Calculated properties

1. ScNi4Ga8 (#139): DFT (r2SCAN) density of states at the Fermi energy 0.33 per eV per atom
2. MgCuAl3 (#11): DFT (r2SCAN) R(450 nm) 81 %, R(550 nm) 79 %, R(633 nm) 79 %, R(650 nm) 80 %